First-principles data

Q: What does HSE06 give for diffusion of the F_{O}-V_{O} complex in monoclinic hafnia (path: the lowest for long-range travel within one plane, charge +3) (remark: the pair may not be bound; a rival form or path lies close; not checked against measurements)?
A: The lowest principal value of the elastic dipole difference, saddle point minus orientation-averaged ground state (positive = expansive) is -8.8 eV, the middle eigenvalue of ΔP = P_saddle − ⟨P_ground state⟩, with ⟨ ⟩ the average over orientations (positive for lattice expansion) is -1.8 eV and the largest principal value of the saddle-point elastic dipole tensor relative to the orientationally averaged ground-state dipole tensor (positive for lattice expansion) is 2.8 eV.

Q: What does ωB97M-V/C-PCM//B3LYP-D4 give for the aqueous cleavage of the Sc-O bond of Sc(OH)2(H2O)-OSc(OH)2(H2O) (a cluster model of Sc2O3) by water (3 further explicit waters, in pure water, hydrolysis) (remark: this method missed its lab check; includes the metal's uptake of water; the metal may hold too few waters; forms with a further bridge, which can be much lower, were left out)?
A: The G(reactant complex) − G(separated reactants) at 25 °C is -68.5 kJ mol⁻¹, the ΔG‡ (Sc–O cleavage, 25 °C, vs. separated reactants) is -20.7 kJ mol⁻¹ and the relative free energy of the product complex (PC) at 25 °C, with the sum of the isolated reactants set to zero is -50.8 kJ mol⁻¹.

Q: What does RPBE//r2SCAN+rVV10 give for the reaction Si3H8(g) → SiH(SiH3)2* + H* (dissociative adsorption) at neighbouring atoms of two dimers in one row (bare Si and bare Si) on clean (001) surface of silicon with 2×1 periodicity (2.36 nm² cell) (remark: r2SCAN+rVV10 missed its lab check on barriers; a barrierless path may exist; a state with two lone dangling bonds may have a lower, spin-polarized form)?
A: The activation barrier relative to the adsorbed state is 0.22 eV, the apparent barrier referenced to separated reactants is 0.37 eV, the reverse barrier is 1.80 eV and the overall energy barrier (largest rise from any state to a later one) is 0.37 eV.

Task: estimate the ωB97M-V//r2SCAN+rVV10 result for atomic Cl adsorbed on α-cristobalite SiO2(101) with 4.9 Si-H per nm² (coverage 0.61 per nm²) (remark: not checked against measurements; at best metastable, as a reacted form is lower in r2SCAN+rVV10).
Answer: energy of adsorption, negative when adsorption is favorable -0.20 eV and E(adsorbate/surface) − E(surface) − ½E(Cl2) 1.05 eV

Task: estimate the vdW-DF2 result for F2 adsorbed on bare CoSi2(111), ending in a Si-Co-Si trilayer (coverage 0.91 per nm², reacted: split into 2 × F (on Si), 1 F-F bond opened) (remark: not checked against measurements).
Answer: E_ads for reactive adsorption from the gas phase (negative if exothermic) -7.46 eV

Q: What does r2SCAN+rVV10//rev-vdW-DF2 give for SiH3SiH2 adsorbed on the N(CH3)2-precovered, Si-terminated C54-TiSi2(111) surface (3.7 N(CH3)2/nm²) (1.36 nm² cell) (remark: the same calculation in rev-vdW-DF2 missed its lab check on clean surfaces)?
A: The ΔE_f [SiH4(g)/H2(g) reference] is -0.14 eV and the change in adsorbate binding energy from the clean surface (positive = weakened, negative = strengthened) is 0.39 eV.

Task: estimate the LDA result for Hf0.5Zr0.5O2 with the monoclinic P21/c structure and 6.25% cationic substitution by Ge (clamped to the polar phase's (001) plane at -1% biaxial strain, in its own lowest orientation, one quasi-random Hf15Zr15Ge2O64 cell) (remark: not checked against measurements).
Answer: relative energy with respect to the ferroelectric Pca2_1 film -33.2 meV per formula unit

Task: estimate the DD-r2SCAN result for a tungsten substitutional on gallium (WGa) in gallium(III) phosphide (GaP) (net spin 2 μB at charge +1 and 1 μB at charge 0) (remark: such values missed their lab check).
Answer: vertical emission energy for radiative capture of an electron by the defect in charge state +1 1.15 eV, vertical absorption energy for exciting an electron from the defect at charge 0 to the conduction band 1.32 eV, vertical transition energy for radiative hole capture, initial charge state 0 1.03 eV and vertical optical ionization energy, hole to the valence band, initial charge state +1 1.21 eV

Q: What does transition-state theory on optB88-vdW//r2SCAN+rVV10 give for Mo(CO)6 adsorbed on a full inhibitor layer of benzenethiol (bound by PhSH → C6H5* + S* + ½ H2; 2.0 per nm²) on bare Mo(110) (1.54 nm² cell) (remark: not checked against measurements; with estimated vibrations)?
A: The Arrhenius activation energy E_a,des for desorption of the intact molecule, T = 250 °C is 0.47 eV, the log10 of the rate constant for non-dissociative desorption in s⁻¹ at 150 °C is 10.8, the log10 of the rate constant for non-dissociative desorption in s⁻¹ at 250 °C is 11.9 and the log10 of the rate constant for non-dissociative desorption in s⁻¹ at 350 °C is 12.6.

Q: What does PBE0-D3(BJ) give for the gas-phase reaction IrCl(CO)3 → Ir(CO)3 + Cl (remark: not checked against measurements)?
A: The reaction enthalpy Δ_rH at T = 298 K is 380.5 kJ mol⁻¹ and the reaction entropy ΔS at T = 298 K and p = 1 bar is 139 J/(mol K).

Q: What does r2SCAN on r2SCAN+rVV10 geometries give for an O atom (bonded to C, and to Ru of the surface; one of 2 alike) of intact adsorbed RuCpEt(CO)2 on Ru(0001), with a quarter layer of O in hcp hollows (2×2) (coverage 0.99 per nm²) (remark: at best metastable, as a reacted form is lower)?
A: The O Bader charge (ground state) is -1.12 e, the final-state Bader charge of O, including the core-hole charge is -0.74 e, the Bader electrons gained by the adsorbate upon core-hole creation (overestimates the charge transfer) is 0.84 and the initial-state O 1s CLS range over like atoms (max − min) is 0.05 eV.

Task: estimate the harmonic transition-state theory on rev-vdW-DF2 result for bond scission in SiFI2* yielding SiI2* + F* on hexagonal MoSi2(10-11) terminated by Si atoms (remark: this method missed its lab check on barriers; an adsorbate has partly split).
Answer: decadic logarithm of the forward rate coefficient in s⁻¹ at 200 °C 5.2, decadic logarithm of the forward rate coefficient in s⁻¹ at 300 °C 6.5 and decadic logarithm of the forward rate coefficient in s⁻¹ at 400 °C 7.3

Q: What does collision-limit rate theory on r2SCAN-D4//ωB97X-D3(BJ) give for the bimolecular gas-phase exchange TiBr4 + Al(CH3)2Cl → TiBr3Cl + Al(CH3)2Br (remark: not checked against measurements; no saddle was found, and the real rate may be far lower)?
A: The decadic logarithm of an upper limit on the reaction rate constant in cm³ per molecule per second at 100 °C in the high-pressure limit is -9.7, the decadic logarithm of an upper limit on the reaction rate constant in cm³ per molecule per second at 200 °C in the high-pressure limit is -9.7, the decadic logarithm of an upper limit on the reaction rate constant in cm³ per molecule per second at 300 °C in the high-pressure limit is -9.6 and the decadic logarithm of an upper limit on the reaction rate constant in cm³ per molecule per second at 400 °C in the high-pressure limit is -9.6.

Q: What does harmonic transition-state theory on rev-vdW-DF2 give for HCN* → CH* + N* on the Al-terminated θ-CuAl2(001) surface (remark: this method missed its lab check on barriers)?
A: The log₁₀(k_−1/s⁻¹), reverse step, per site with θ = 1 for each reacting adsorbate, T = 300 °C is -7.7 and the log10 of the reactive sticking coefficient at 300 °C is 0.0.

Q: What does ωB97X-D3(BJ) give for gaseous EtCHO⁺ (doublet, cation of: propanal)?
A: The zero point energy (ZPE) is 2.229 eV.

Q: What does BEEF-vdW on rescaled rev-vdW-DF2 geometries give for Hf in place of one Si atom in the top plane of the Si-terminated IrSi(011) surface (axes b < a < c) (remark: the same calculation in rev-vdW-DF2 missed its lab check on pure metals)?
A: The substitutional energy of Hf at the Si site (μ_Hf and μ_Si from the pure solids) is 0.03 eV.